{"compound": "wurtzite-structure AlN containing 8.33 at.% zinc and 8.33 at.% titanium relative to total cations", "system": "(0001) growth plane, +1% biaxial strain, one quasi-random Al40Zn4Ti4N48 simulation cell, free of domain walls", "method": "r²SCAN+rVV10", "remark": "not checked against measurements", "elastic constant C11 [GPa]": 357, "elastic constant C12 [GPa]": 132, "elastic constant C13 [GPa]": 114, "elastic constant C33 [GPa]": 303, "elastic constant C44 [GPa]": 114}
{"compound": "gaseous TaF3", "system": "name: tantalum trifluoride", "method": "ωB97M-V//ωB97X-D3(BJ)", "remark": "not checked against measurements", "vertical IP [eV]": 8.40, "adiabatic ionisation potential (AIP) [eV]": 8.29, "vertical electron affinity (VEA) [eV]": 0.34, "adiabatic electron affinity EA_ad [eV]": 0.69}
{"compound": "amorphous In-Ga-Zn oxide (In:Ga:Zn = 3:1:1)", "system": "In atom (bonded to 6 O at 2.04 to 2.40 Å), defect-free, quenched sample 3", "method": "HSE06 on r²SCAN geometries", "remark": "such values missed their lab check, which had only other elements; a learned potential made the glass", "¹¹⁵In NMR quadrupolar coupling parameter C_Q [MHz]": 300}
{"compound": "isolated Ir adatom at an Ag-alloyed B-type step edge on Ir(111) (Ag in alternate edge sites)", "method": "r²SCAN+rVV10", "remark": "the adatom is metastable, as it's lower once it enters or rearranges the surface; the added element's arrangement is assumed", "closest Ir contact distance at the base of the step [Å]": 2.46, "net Bader charge at the bottom of the step [e]": -0.10, "magnitude of the Hirshfeld spin moment at the step's foot [Bohr magnetons]": 0.23}